| Formula | Symmetry | Case | Functional | Remark | E_vac − EF [eV] |
|---|---|---|---|---|---|
| BaSrMgPd | R3m | (11-20) surface, 9.1 Å film | AM05 | - | 1.80 |
| Ca1 Ni2 | P63/mmc | (10-10) surface plane, d_slab = 4.3 Å | HSE06 | doubtful | 2.65 |
| Al4 Ir5 Mo1 | P4/mmm | (101) surface plane, d_slab = 5.7 Å | r2SCAN | - | 4.15 |
| Ti5Ru6Sb | Immm | (001) surface, 6.5 Å film | r2SCAN+SOC | - | 4.70 |
| RuRh2Pd | P4/mmm | (110) surface, 7.6 Å film | r2SCAN+SOC | - | 4.98 |
| AuSn5P4 | I4/mmm | (100) surface, 7.8 Å film | PBEsol | doubtful: the k-mesh, or the interpolation on it, may be too coarse | 4.63 |
| HgSnBi2 | Fm-3m | (110) surface, 13.5 Å film | HSE06 | - | 4.06 |
| Al1 Au1 Ti1 | P-6m2 | (11-20) surface plane, d_slab = 10.9 Å | LDA | - | 4.77 |
| Cu3 Ge1 O4 | Pmn21 | (110) surface plane, d_slab = 8.3 Å | r2SCAN | - | 5.31 |
| Ag2 Br6 Tc1 | - | Zn at the Ag position (Zn(Ag)) in a sheet, 1 out of 8 | PBEsol | - | 5.59 |
| MnAlGe | Pnma | (100) surface, 12.4 Å film | r2SCAN+rVV10 | - | 4.39 |
| Bi1 Si1 Te3 | - | Pb at the Bi position (Pb(Bi)) in a sheet, 1 out of 6 | rMS-RPBEl | - | 5.16 |